Simulation summary

AuGa₂ (space group Fm-3m), constrained to the PtGa₂ lattice; DFT-PBEsol; mean NN distance: 2.564 Å; mean bond length between the Au site and its 8 nearest neighbours: 2.564 Å
SrGaGeH (space group P3m1), +1.5% biaxial strain in the (0001) plane, other dimensions held; DFT-PBEsol; mean NN distance: 2.128 Å; minimum distance from H to its nearest neighbors: 1.746 Å; maximum first-shell bond length around hydrogen: 1.746 Å